First-principles data

1. cubic ScTaFe4 (#216), substitutional niobium impurity at the tantalum site (Nb_Ta), 1 in every 4 substituted: PBEsol+DMFT maximum dynamically screened moment of a d shell in the paramagnetic state 0.922 μB, largest equal-time local magnetic moment of any d shell 2.022 μB
2. rhombohedral Mg2Ti3AlS8 (#166), neutral vacant sulfur site (Va_S) (next to 1 Al, 1 Mg and 2 Ti), supercell of 28 atoms: PBEsol+DMFT maximum dynamically screened moment of a d shell in the paramagnetic state 0.922 μB, largest equal-time local magnetic moment of any d shell 1.697 μB
3. Ir6NiGa5, (001) film, about 13 Å thick ({110} on the underlying cubic axes), with Cd for the outermost Ga: PBEsol+DMFT maximum dynamically screened moment of a d shell in the paramagnetic state 0.337 μB, largest equal-time local magnetic moment of any d shell 1.080 μB, quasi-particle mass in units of the bare band mass 1.210
4. chalcopyrite cadmium silicon arsenide (#122), substitutional manganese impurity at the silicon site (Mn_Si), x_Mn = 25%: PBEsol+DMFT maximum dynamically screened moment of a d shell in the paramagnetic state 3.932 μB, largest equal-time local magnetic moment of any d shell 4.097 μB
5. rhombohedral MnBi2GeS6 (#146): PBEsol+DMFT (remark: not the ground state) maximum dynamically screened moment of a d shell in the paramagnetic state 3.652 μB, largest equal-time local magnetic moment of any d shell 3.834 μB
6. Na2NiGaF7 (Imma), Pb substituting for Na (site 1 of 2), 1 in 8: PBEsol+DMFT (remark: not the ground state) maximum dynamically screened moment of a d shell in the paramagnetic state 1.942 μB, largest equal-time local magnetic moment of any d shell 1.957 μB
7. orthorhombic Co3Ni3In2 (#69): PBEsol+DMFT maximum dynamically screened moment of a d shell in the paramagnetic state 1.169 μB, largest equal-time local magnetic moment of any d shell 1.669 μB, quasi-particle mass in units of the bare band mass 3.324
8. Fe2PVO7, film with its surfaces parallel to the (010) planes, t_film ≈ 8 Å, surface ∥ parent {11-20}_hex, S replacing the outermost O: PBEsol+DMFT maximum dynamically screened moment of a d shell in the paramagnetic state 3.782 μB, largest equal-time local magnetic moment of any d shell 3.815 μB
9. Pt2Ni3Cu (P4/mmm): PBEsol+DMFT maximum dynamically screened moment of a d shell in the paramagnetic state 0.328 μB, largest equal-time local magnetic moment of any d shell 1.062 μB, quasi-particle mass in units of the bare band mass 1.756
10. tetragonal TiNiAl2 (#123): PBEsol+DMFT maximum dynamically screened moment of a d shell in the paramagnetic state 0.247 μB, largest equal-time local magnetic moment of any d shell 1.658 μB, quasi-particle mass in units of the bare band mass 1.247
11. CaZn3RuO6 (R-3c): PBEsol+DMFT maximum dynamically screened moment of a d shell in the paramagnetic state 1.731 μB, largest equal-time local magnetic moment of any d shell 2.087 μB
12. cubic V4SiSe8 (#216), (001) face, d_slab = 14.9 Å: PBEsol+DMFT maximum dynamically screened moment of a d shell in the paramagnetic state 0.991 μB, largest equal-time local magnetic moment of any d shell 2.041 μB, quasi-particle mass in units of the bare band mass 2.196
13. monoclinic BaFeN3 (#12), (010) face, d_slab = 6.6 Å: PBEsol+DMFT maximum dynamically screened moment of a d shell in the paramagnetic state 1.584 μB, largest equal-time local magnetic moment of any d shell 2.292 μB, quasi-particle mass in units of the bare band mass 3.094
14. MnFeS3 (P21/m), (010) surface, 11.3 Å film: PBEsol+DMFT maximum dynamically screened moment of a d shell in the paramagnetic state 2.540 μB, largest equal-time local magnetic moment of any d shell 2.937 μB
15. MgNiO3 (Pnma), (001) surface, 7.3 Å film: PBEsol+DMFT maximum dynamically screened moment of a d shell in the paramagnetic state 0.058 μB, largest equal-time local magnetic moment of any d shell 1.244 μB
16. cubic TiFe2Rh (#216): PBEsol+DMFT maximum dynamically screened moment of a d shell in the paramagnetic state 2.573 μB, largest equal-time local magnetic moment of any d shell 2.788 μB
17. MnSnSe4 (C2/m): PBEsol+DMFT maximum dynamically screened moment of a d shell in the paramagnetic state 3.217 μB, largest equal-time local magnetic moment of any d shell 3.441 μB
18. Ruddlesden-Popper K3Ni2F7: PBEsol+DMFT (remark: not the ground state) maximum dynamically screened moment of a d shell in the paramagnetic state 1.929 μB, largest equal-time local magnetic moment of any d shell 1.946 μB
19. hexagonal TaNiSi (#189), substitutional arsenic impurity at the silicon site (As_Si) (next to 3 Ni and 6 Ta), x_As = 16.7%: PBEsol+DMFT maximum dynamically screened moment of a d shell in the paramagnetic state 0.063 μB, largest equal-time local magnetic moment of any d shell 1.016 μB
20. tetragonal Co2PdNi2 (#139), (110) face, d_slab = 3.6 Å: PBEsol+DMFT maximum dynamically screened moment of a d shell in the paramagnetic state 1.819 μB, largest equal-time local magnetic moment of any d shell 1.944 μB
21. Pt4Ni4Ga (I4/mmm): PBEsol+DMFT maximum dynamically screened moment of a d shell in the paramagnetic state 0.269 μB, largest equal-time local magnetic moment of any d shell 1.044 μB, quasi-particle mass in units of the bare band mass 1.690
22. MgMnRhPt (F-43m), (110) surface, 8.6 Å film: PBEsol+DMFT maximum dynamically screened moment of a d shell in the paramagnetic state 4.017 μB, largest equal-time local magnetic moment of any d shell 4.106 μB
23. cubic MgZrCo4 (#216), substitutional indium impurity at the magnesium site (In_Mg), 1 in every 4 substituted: PBEsol+DMFT maximum dynamically screened moment of a d shell in the paramagnetic state 0.424 μB, largest equal-time local magnetic moment of any d shell 1.496 μB
24. hexagonal Ni3In, substitutional platinum impurity at the nickel site (Pt_Ni), 1 in every 18 substituted: PBEsol+DMFT maximum dynamically screened moment of a d shell in the paramagnetic state 0.202 μB, largest equal-time local magnetic moment of any d shell 1.010 μB
25. tetragonal Lu2Ni2In (#127): PBEsol+DMFT maximum dynamically screened moment of a d shell in the paramagnetic state 0.053 μB, largest equal-time local magnetic moment of any d shell 0.991 μB, quasi-particle mass in units of the bare band mass 1.128
26. tetragonal MnNi5P (#123), neutral vacant phosphorus site (Va_P), supercell of 28 atoms: PBEsol+DMFT maximum dynamically screened moment of a d shell in the paramagnetic state 3.585 μB, largest equal-time local magnetic moment of any d shell 3.740 μB
27. tetragonal Ir2CoZn (#119), (100) face, d_slab = 9.2 Å: PBEsol+DMFT maximum dynamically screened moment of a d shell in the paramagnetic state 1.113 μB, largest equal-time local magnetic moment of any d shell 1.696 μB, quasi-particle mass in units of the bare band mass 1.722
28. monoclinic RbCrI3 (#12): PBEsol+DMFT maximum dynamically screened moment of a d shell in the paramagnetic state 4.069 μB, largest equal-time local magnetic moment of any d shell 4.134 μB
29. monoclinic ordered Hf0.5Zr0.5VS4 (#12), 2D slab, 1 monolayer: PBEsol+DMFT maximum dynamically screened moment of a d shell in the paramagnetic state 0.910 μB, largest equal-time local magnetic moment of any d shell 1.887 μB, quasi-particle mass in units of the bare band mass 1.750
30. tetragonal YMn2Al5 (#139), neutral yttrium on the aluminum site (Y_Al) (12-fold site), supercell of 32 atoms: PBEsol+DMFT maximum dynamically screened moment of a d shell in the paramagnetic state 2.756 μB, largest equal-time local magnetic moment of any d shell 3.106 μB
31. hexagonal TiBiSe2 (#187), neutral titanium on the bismuth site (Ti_Bi), supercell of 36 atoms: PBEsol+DMFT maximum dynamically screened moment of a d shell in the paramagnetic state 1.113 μB, largest equal-time local magnetic moment of any d shell 1.823 μB
32. tetragonal spinel ZnV2O4: PBEsol+DMFT (remark: not the ground state) maximum dynamically screened moment of a d shell in the paramagnetic state 1.913 μB, largest equal-time local magnetic moment of any d shell 2.137 μB